First-principles data

* vertical W0.25Mo0.75Se2/MoSTe heterostructure of monolayers: r2SCAN+rVV10 with HSE06 band edges conduction band offset E_c(top layer) − E_c(bottom layer) -0.404 eV